Relaxed structures from a DFT study of C on Al's site at the threading edge (a-type) dislocation in AlN (P63mc)

They can include metastable forms and reference structures, such as a clean host or a free molecule. Learned potentials proposed many of the starting structures, and made any amorphous part.

The defect in the dipole's cell (Al339CN340, charge -1), relaxed in r2SCAN:
680
Lattice="26.4386 0 -0.0002 1.6211 26.9622 -0.0001 0 0 9.9566" pbc="T T T"
Al 23.698 13.546 0.002
Al 22.245 16.182 0.029
Al 25.136 16.262 0.024
Al 26.231 19.307 0.016
Al 23.875 21.744 0.019
C 23.687 18.284 0.093
N 23.675 18.561 1.365
N 8.999 9.06 1.822
N 21.021 19.174 1.818
N 20.127 21.945 1.793
N 22.162 0.143 1.895
N 18.893 0.192 1.895
N 25.458 0.234 1.898
N 2.349 0.407 1.895
N 15.569 0.382 1.892
N 5.673 0.583 1.896
N 12.252 0.577 1.894
N 8.964 0.665 1.897
N 20.552 2.82 1.893
N 23.784 2.821 1.895
N 0.615 2.917 1.897
N 17.307 2.911 1.895
N 3.933 3.086 1.898
N 14.002 3.092 1.897
N 7.295 3.297 1.9
N 10.647 3.306 1.9
N 19 5.527 1.894
N 22.177 5.478 1.893
N 25.362 5.51 1.895
N 2.147 5.627 1.9
N 15.794 5.653 1.899
N 5.442 5.842 1.907
N 12.508 5.874 1.907
N 8.987 6.25 1.933
N 20.663 8.196 1.887
N 23.725 8.178 1.888
N 17.625 8.304 1.887
N 26.78 8.257 1.888
N 3.346 8.437 1.884
N 14.642 8.489 1.882
N 6.227 8.728 1.86
N 11.775 8.768 1.857
N 22.206 10.885 1.882
N 25.193 10.92 1.883
N 19.231 10.98 1.881
N 1.706 11.089 1.882
N 16.296 11.17 1.881
N 4.607 11.35 1.877
N 13.393 11.398 1.873
N 7.5 11.611 1.861
N 10.495 11.627 1.859
N 20.746 13.639 1.874
N 23.693 13.578 1.877
N 26.625 13.732 1.879
N 17.84 13.856 1.879
N 3.079 14.003 1.882
N 14.925 14.066 1.877
N 6.004 14.224 1.874
N 8.998 14.308 1.871
N 11.995 14.251 1.872
N 22.231 16.235 1.875
N 25.14 16.315 1.878
N 19.381 16.527 1.872
N 1.548 16.659 1.886
N 16.462 16.742 1.875
N 4.489 16.865 1.879
N 13.51 16.905 1.875
N 7.485 16.975 1.877
N 10.507 16.987 1.876
N 26.34 19.304 1.879
N 18.108 19.399 1.861
N 2.866 19.493 1.873
N 5.907 19.618 1.88
N 12.059 19.648 1.877
N 15.108 19.554 1.871
N 8.983 19.671 1.88
N 24.066 21.749 1.88
N 27.381 22.025 1.867
N 16.896 22.142 1.862
N 4.175 22.196 1.885
N 7.372 22.3 1.886
N 10.548 22.326 1.884
N 13.718 22.271 1.88
N 22.124 24.406 1.904
N 25.491 24.499 1.906
N 18.743 24.64 1.882
N 2.4 24.701 1.892
N 15.441 24.837 1.885
N 5.696 24.867 1.891
N 8.953 24.962 1.891
N 12.188 24.953 1.889
Al 22.259 18.002 2.441
Al 18.428 21.184 2.446
Al 22.165 1.947 2.473
Al 18.917 1.997 2.472
Al 25.432 2.029 2.475
Al 2.304 2.196 2.476
Al 15.622 2.175 2.472
Al 5.643 2.383 2.475
Al 12.295 2.379 2.473
Al 8.972 2.477 2.474
Al 20.577 4.616 2.477
Al 23.773 4.616 2.478
Al 0.557 4.707 2.48
Al 17.372 4.707 2.477
Al 3.831 4.871 2.482
Al 14.113 4.881 2.48
Al 7.187 5.082 2.503
Al 10.754 5.098 2.498
Al 19.109 7.322 2.482
Al 22.188 7.271 2.483
Al 25.278 7.303 2.484
Al 1.911 7.416 2.487
Al 16.061 7.447 2.484
Al 4.917 7.606 2.488
Al 13.077 7.638 2.485
Al 7.753 7.915 2.49
Al 10.263 7.942 2.494
Al 20.692 9.986 2.484
Al 23.709 9.965 2.485
Al 26.718 10.048 2.486
Al 17.705 10.102 2.482
Al 3.241 10.233 2.483
Al 14.765 10.29 2.479
Al 6.141 10.506 2.477
Al 11.868 10.542 2.476
Al 9.002 10.758 2.474
Al 22.204 12.662 2.486
Al 25.198 12.698 2.488
Al 19.235 12.768 2.482
Al 1.707 12.879 2.485
Al 16.318 12.973 2.477
Al 4.608 13.141 2.48
Al 13.405 13.188 2.476
Al 7.521 13.363 2.48
Al 10.485 13.378 2.479
Al 23.705 15.332 2.504
Al 20.729 15.405 2.498
Al 26.651 15.505 2.505
Al 17.854 15.659 2.476
Al 3.083 15.801 2.482
Al 14.939 15.864 2.475
Al 6.015 16.001 2.481
Al 11.99 16.028 2.477
Al 9 16.079 2.478
Al 25.109 18.095 2.458
Al 19.48 18.327 2.471
Al 1.454 18.466 2.484
Al 16.56 18.544 2.467
Al 4.42 18.654 2.476
Al 13.561 18.695 2.47
Al 7.458 18.758 2.475
Al 10.517 18.771 2.473
Al 25.801 21.066 2.464
Al 2.605 21.274 2.462
Al 15.273 21.342 2.458
Al 5.8 21.403 2.469
Al 12.12 21.436 2.467
Al 8.967 21.458 2.47
Al 23.844 23.515 2.469
Al 20.363 23.705 2.451
Al 27.214 23.798 2.465
Al 17.045 23.922 2.457
Al 4.083 23.98 2.468
Al 7.343 24.09 2.47
Al 10.568 24.118 2.469
Al 13.791 24.061 2.464
Al 22.145 26.234 2.47
Al 25.443 26.297 2.472
Al 18.814 26.429 2.464
Al 2.338 26.486 2.471
Al 15.497 26.629 2.466
Al 5.662 26.659 2.471
Al 8.953 26.761 2.47
Al 12.214 26.752 2.469
Al 21.415 20.841 2.562
N 7.72 7.833 4.344
N 10.293 7.848 4.345
N 9.003 10.728 4.332
N 22.281 18.026 4.29
N 25.07 18.112 4.311
N 21.28 20.808 4.341
N 18.914 2.024 4.383
N 22.167 1.972 4.385
N 25.436 2.058 4.385
N 2.309 2.232 4.386
N 15.617 2.208 4.383
N 5.649 2.415 4.39
N 12.288 2.41 4.389
N 8.972 2.503 4.39
N 20.579 4.631 4.382
N 23.774 4.633 4.382
N 0.556 4.728 4.384
N 17.375 4.724 4.383
N 3.829 4.897 4.388
N 14.116 4.903 4.387
N 7.209 5.121 4.395
N 10.739 5.13 4.395
N 19.115 7.321 4.375
N 22.19 7.274 4.376
N 25.274 7.306 4.376
N 1.898 7.412 4.374
N 16.077 7.437 4.372
N 4.886 7.585 4.367
N 13.109 7.612 4.365
N 20.691 9.977 4.372
N 23.711 9.96 4.373
N 26.722 10.039 4.373
N 17.702 10.085 4.371
N 3.245 10.216 4.371
N 14.76 10.267 4.369
N 6.145 10.478 4.359
N 11.864 10.511 4.357
N 22.205 12.654 4.37
N 25.203 12.69 4.371
N 19.229 12.751 4.369
N 1.715 12.865 4.373
N 16.303 12.944 4.368
N 4.622 13.117 4.368
N 13.391 13.163 4.364
N 7.529 13.342 4.356
N 10.477 13.356 4.354
N 23.708 15.334 4.371
N 20.736 15.4 4.371
N 26.643 15.505 4.383
N 17.835 15.619 4.364
N 3.093 15.775 4.37
N 14.923 15.837 4.366
N 6.024 15.983 4.366
N 11.979 16.01 4.363
N 8.999 16.065 4.363
N 19.431 18.264 4.353
N 1.47 18.437 4.371
N 16.532 18.518 4.36
N 4.432 18.64 4.371
N 13.546 18.681 4.366
N 7.461 18.751 4.37
N 10.511 18.764 4.369
N 26.007 21.085 4.367
N 18.35 21.183 4.357
N 2.659 21.281 4.381
N 15.245 21.345 4.369
N 5.814 21.411 4.378
N 12.111 21.441 4.373
N 8.968 21.465 4.375
N 23.849 23.541 4.393
N 20.347 23.744 4.367
N 27.24 23.85 4.386
N 4.095 24.011 4.382
N 17.03 23.953 4.374
N 7.348 24.111 4.381
N 10.567 24.135 4.378
N 13.782 24.081 4.376
N 22.144 26.261 4.387
N 25.447 26.327 4.388
N 2.35 26.531 4.384
N 18.804 26.473 4.376
N 5.671 26.693 4.385
N 15.487 26.664 4.38
N 8.955 26.787 4.384
N 12.21 26.778 4.382
Al 5.431 5.85 4.943
Al 12.525 5.878 4.94
Al 8.994 6.302 4.862
Al 9.001 9 4.944
Al 23.623 19.166 4.949
Al 26.34 19.312 4.949
Al 24.145 21.632 4.936
Al 22.128 24.396 4.944
Al 18.892 0.205 4.953
Al 22.161 0.152 4.958
Al 25.455 0.252 4.96
Al 2.35 0.438 4.962
Al 15.571 0.405 4.957
Al 5.674 0.608 4.96
Al 12.253 0.597 4.957
Al 8.966 0.683 4.958
Al 20.553 2.83 4.961
Al 23.784 2.834 4.962
Al 0.613 2.937 4.962
Al 17.308 2.925 4.958
Al 3.932 3.112 4.96
Al 14.006 3.112 4.957
Al 7.297 3.323 4.954
Al 10.649 3.327 4.952
Al 19.006 5.531 4.962
Al 22.177 5.484 4.964
Al 25.358 5.518 4.964
Al 2.137 5.637 4.96
Al 15.807 5.658 4.957
Al 20.664 8.191 4.969
Al 23.724 8.175 4.97
Al 17.629 8.294 4.967
Al 26.777 8.252 4.97
Al 3.34 8.425 4.97
Al 14.649 8.469 4.966
Al 6.231 8.695 4.959
Al 11.771 8.729 4.957
Al 22.204 10.879 4.973
Al 25.196 10.914 4.974
Al 19.225 10.968 4.971
Al 1.714 11.078 4.973
Al 16.286 11.148 4.968
Al 4.62 11.328 4.968
Al 13.383 11.374 4.965
Al 7.513 11.582 4.964
Al 10.486 11.598 4.963
Al 20.742 13.634 4.975
Al 23.694 13.58 4.979
Al 26.629 13.73 4.979
Al 17.824 13.832 4.968
Al 3.095 13.984 4.97
Al 14.912 14.044 4.965
Al 6.018 14.205 4.968
Al 11.983 14.232 4.966
Al 9 14.293 4.965
Al 22.244 16.301 4.952
Al 25.116 16.384 4.969
Al 19.354 16.503 4.972
Al 1.56 16.649 4.972
Al 16.452 16.726 4.962
Al 4.496 16.852 4.97
Al 13.502 16.892 4.965
Al 7.488 16.967 4.968
Al 10.504 16.979 4.966
Al 20.951 19.143 4.989
Al 18.09 19.398 4.955
Al 2.869 19.494 4.974
Al 5.908 19.619 4.969
Al 12.057 19.647 4.965
Al 15.102 19.55 4.962
Al 8.983 19.673 4.966
Al 20.057 21.945 5.018
Al 27.439 22.065 4.977
Al 4.19 22.217 4.967
Al 16.877 22.155 4.964
Al 7.376 22.315 4.965
Al 10.549 22.337 4.962
Al 13.714 22.282 4.961
Al 25.476 24.496 4.955
Al 2.4 24.737 4.963
Al 18.749 24.664 4.955
Al 5.697 24.893 4.963
Al 15.443 24.859 4.957
Al 8.955 24.981 4.961
Al 12.19 24.97 4.959
N 6.227 8.728 6.838
N 11.774 8.768 6.836
N 8.998 9.06 6.801
N 7.5 11.611 6.839
N 10.495 11.627 6.838
N 8.997 14.307 6.849
N 11.994 14.251 6.85
N 22.238 16.25 6.831
N 18.093 19.398 6.847
N 22.162 0.147 6.874
N 18.89 0.201 6.871
N 25.458 0.235 6.875
N 2.349 0.407 6.875
N 15.566 0.39 6.871
N 5.672 0.583 6.875
N 12.251 0.578 6.873
N 8.964 0.665 6.876
N 20.553 2.823 6.872
N 23.785 2.822 6.873
N 0.615 2.917 6.875
N 17.305 2.914 6.873
N 3.933 3.086 6.876
N 14.001 3.094 6.875
N 7.295 3.297 6.879
N 10.647 3.306 6.878
N 19 5.528 6.872
N 22.177 5.479 6.871
N 25.363 5.511 6.873
N 2.147 5.628 6.878
N 15.794 5.654 6.877
N 5.442 5.843 6.885
N 12.507 5.875 6.885
N 8.987 6.25 6.911
N 20.664 8.197 6.865
N 23.725 8.179 6.866
N 17.625 8.305 6.865
N 26.78 8.259 6.866
N 3.345 8.44 6.862
N 14.641 8.489 6.861
N 22.206 10.887 6.86
N 25.192 10.924 6.86
N 19.231 10.981 6.86
N 1.702 11.097 6.862
N 16.295 11.17 6.86
N 4.606 11.351 6.855
N 13.393 11.398 6.852
N 20.747 13.638 6.855
N 23.694 13.585 6.854
N 26.613 13.753 6.862
N 17.838 13.855 6.86
N 3.078 14.004 6.86
N 14.924 14.065 6.855
N 6.003 14.224 6.853
N 25.105 16.403 6.856
N 19.37 16.528 6.86
N 1.551 16.663 6.86
N 16.458 16.741 6.853
N 4.488 16.864 6.857
N 13.507 16.905 6.853
N 7.484 16.975 6.855
N 10.506 16.987 6.854
N 23.562 19.077 6.867
N 21.004 19.151 6.876
N 26.338 19.296 6.854
N 2.864 19.492 6.864
N 5.905 19.617 6.861
N 12.056 19.648 6.858
N 15.101 19.552 6.855
N 8.981 19.671 6.86
N 23.99 21.792 6.915
N 20.078 21.97 6.872
N 27.366 22.022 6.887
N 16.89 22.138 6.867
N 4.172 22.196 6.871
N 7.371 22.3 6.867
N 10.547 22.326 6.865
N 13.715 22.27 6.863
N 22.123 24.426 6.867
N 25.484 24.502 6.876
N 2.397 24.701 6.874
N 18.736 24.664 6.864
N 15.44 24.839 6.866
N 5.695 24.867 6.871
N 8.952 24.962 6.87
N 12.188 24.953 6.869
Al 18.916 2.003 7.449
Al 20.734 15.412 7.444
Al 26.623 15.544 7.445
Al 22.279 17.973 7.429
Al 24.996 18.185 7.428
Al 16.561 18.544 7.445
Al 22.36 20.614 7.378
Al 25.753 21.042 7.438
Al 18.482 21.182 7.424
Al 15.277 21.34 7.443
Al 12.12 21.436 7.448
Al 23.819 23.579 7.442
Al 20.371 23.692 7.418
Al 27.202 23.803 7.447
Al 17.055 23.922 7.434
Al 4.08 23.98 7.449
Al 7.342 24.09 7.449
Al 10.568 24.118 7.448
Al 13.793 24.06 7.444
Al 22.137 26.246 7.437
Al 25.443 26.302 7.447
Al 18.812 26.439 7.444
Al 15.498 26.63 7.445
Al 8.952 26.761 7.45
Al 12.214 26.752 7.448
Al 22.165 1.95 7.451
Al 25.433 2.03 7.453
Al 2.303 2.196 7.455
Al 15.621 2.179 7.451
Al 5.642 2.383 7.454
Al 12.295 2.38 7.452
Al 8.972 2.477 7.453
Al 20.578 4.617 7.455
Al 23.774 4.617 7.456
Al 0.557 4.707 7.458
Al 17.372 4.709 7.455
Al 3.831 4.871 7.461
Al 14.112 4.882 7.458
Al 7.187 5.083 7.482
Al 10.754 5.098 7.477
Al 19.109 7.323 7.461
Al 22.189 7.272 7.461
Al 25.278 7.304 7.462
Al 1.911 7.417 7.465
Al 16.061 7.447 7.462
Al 4.916 7.607 7.466
Al 13.077 7.639 7.464
Al 7.753 7.915 7.469
Al 10.263 7.942 7.472
Al 20.692 9.987 7.461
Al 23.709 9.967 7.462
Al 17.705 10.102 7.46
Al 26.717 10.05 7.463
Al 3.238 10.236 7.461
Al 14.765 10.29 7.458
Al 6.14 10.506 7.455
Al 11.867 10.542 7.454
Al 9.002 10.758 7.453
Al 22.206 12.665 7.46
Al 25.196 12.703 7.463
Al 19.235 12.769 7.458
Al 1.699 12.891 7.46
Al 16.317 12.973 7.456
Al 4.606 13.141 7.458
Al 13.404 13.188 7.454
Al 7.52 13.363 7.458
Al 10.484 13.378 7.457
Al 23.706 15.346 7.451
Al 17.852 15.66 7.456
Al 3.077 15.801 7.459
Al 14.938 15.863 7.452
Al 6.013 16.001 7.458
Al 11.989 16.028 7.455
Al 8.999 16.079 7.457
Al 19.488 18.344 7.456
Al 1.432 18.462 7.452
Al 4.415 18.652 7.456
Al 13.559 18.693 7.451
Al 7.456 18.757 7.455
Al 10.515 18.77 7.453
Al 2.596 21.27 7.451
Al 5.797 21.402 7.451
Al 8.966 21.458 7.45
Al 2.337 26.486 7.452
Al 5.662 26.658 7.451
N 4.887 7.585 9.345
N 13.11 7.612 9.344
N 7.72 7.832 9.323
N 10.293 7.848 9.323
N 20.689 9.976 9.35
N 17.701 10.087 9.349
N 3.247 10.215 9.348
N 14.762 10.27 9.347
N 6.146 10.479 9.337
N 11.865 10.512 9.335
N 9.004 10.729 9.31
N 22.202 12.645 9.346
N 25.21 12.679 9.348
N 19.227 12.752 9.345
N 1.722 12.863 9.347
N 16.308 12.952 9.347
N 4.623 13.119 9.346
N 13.394 13.165 9.343
N 7.53 13.343 9.334
N 10.479 13.357 9.333
N 23.712 15.297 9.337
N 20.745 15.397 9.328
N 26.651 15.499 9.333
N 17.863 15.642 9.347
N 14.936 15.843 9.344
N 6.02 15.985 9.344
N 11.984 16.012 9.342
N 8.999 16.067 9.342
N 19.612 18.315 9.346
N 16.602 18.523 9.345
N 13.57 18.683 9.347
N 7.451 18.752 9.35
N 10.516 18.765 9.348
N 21.952 20.911 9.318
N 18.508 21.165 9.345
N 20.394 23.763 9.344
N 18.912 2.031 9.362
N 22.168 1.979 9.363
N 25.437 2.059 9.363
N 2.307 2.227 9.364
N 15.617 2.207 9.363
N 5.648 2.413 9.369
N 12.289 2.407 9.367
N 8.972 2.501 9.368
N 20.579 4.634 9.36
N 23.775 4.635 9.36
N 0.556 4.727 9.362
N 17.374 4.726 9.361
N 3.829 4.895 9.366
N 14.116 4.903 9.366
N 7.208 5.12 9.373
N 10.739 5.13 9.373
N 19.114 7.321 9.353
N 22.189 7.274 9.354
N 25.275 7.305 9.354
N 1.899 7.411 9.352
N 16.076 7.438 9.351
N 23.711 9.958 9.351
N 26.725 10.036 9.351
N 3.085 15.781 9.35
N 22.497 17.965 9.373
N 24.899 18.083 9.373
N 1.363 18.434 9.351
N 4.394 18.639 9.351
N 25.735 21.026 9.359
N 2.583 21.268 9.36
N 15.292 21.339 9.351
N 5.791 21.407 9.357
N 12.124 21.439 9.353
N 8.965 21.464 9.355
N 23.808 23.605 9.377
N 27.199 23.829 9.361
N 17.055 23.942 9.35
N 4.08 24.001 9.361
N 7.343 24.107 9.359
N 10.569 24.133 9.357
N 13.792 24.076 9.355
N 22.14 26.29 9.363
N 25.445 26.333 9.365
N 2.341 26.518 9.364
N 18.811 26.469 9.36
N 5.667 26.687 9.364
N 15.492 26.657 9.36
N 8.955 26.784 9.363
N 12.212 26.774 9.361
Al 8.994 6.302 9.841
Al 20.278 21.936 9.813
Al 18.891 0.216 9.934
Al 22.162 0.164 9.936
Al 25.453 0.253 9.94
Al 2.345 0.431 9.94
Al 15.574 0.402 9.935
Al 5.673 0.604 9.938
Al 12.256 0.593 9.935
Al 8.967 0.68 9.936
Al 20.553 2.833 9.939
Al 23.785 2.837 9.94
Al 0.613 2.936 9.94
Al 17.307 2.928 9.937
Al 3.931 3.109 9.939
Al 14.006 3.111 9.936
Al 7.296 3.322 9.932
Al 10.649 3.326 9.931
Al 19.005 5.532 9.94
Al 22.177 5.484 9.942
Al 25.359 5.518 9.942
Al 2.138 5.636 9.938
Al 15.807 5.659 9.935
Al 5.431 5.849 9.921
Al 12.525 5.878 9.918
Al 20.663 8.19 9.947
Al 23.724 8.173 9.948
Al 17.629 8.295 9.946
Al 26.779 8.25 9.948
Al 3.341 8.424 9.947
Al 14.65 8.471 9.945
Al 6.232 8.695 9.937
Al 11.771 8.73 9.936
Al 9.001 9 9.922
Al 19.224 10.968 9.949
Al 1.717 11.074 9.95
Al 16.288 11.153 9.945
Al 4.621 11.329 9.946
Al 13.383 11.375 9.943
Al 7.514 11.583 9.942
Al 10.486 11.598 9.942
Al 17.83 13.843 9.945
Al 3.097 13.985 9.949
Al 14.914 14.048 9.944
Al 6.019 14.206 9.947
Al 11.984 14.233 9.944
Al 9 14.294 9.944
Al 19.393 16.53 9.943
Al 16.468 16.729 9.943
Al 4.491 16.852 9.95
Al 13.51 16.893 9.944
Al 7.486 16.967 9.947
Al 10.507 16.979 9.945
Al 21.205 19.228 9.914
Al 18.191 19.387 9.932
Al 2.812 19.481 9.944
Al 15.141 19.545 9.938
Al 5.888 19.616 9.946
Al 12.069 19.645 9.942
Al 8.98 19.671 9.944
Al 27.316 22.03 9.929
Al 16.952 22.138 9.918
Al 4.151 22.205 9.941
Al 7.366 22.31 9.942
Al 10.553 22.334 9.94
Al 13.738 22.275 9.935
Al 22.128 24.453 9.932
Al 25.46 24.507 9.946
Al 2.381 24.717 9.94
Al 18.767 24.653 9.924
Al 15.456 24.847 9.931
Al 5.689 24.885 9.94
Al 8.954 24.977 9.939
Al 12.195 24.965 9.936
Al 22.203 10.871 9.952
Al 25.2 10.905 9.954
Al 20.739 13.624 9.951
Al 26.638 13.715 9.952
Al 1.551 16.646 9.954
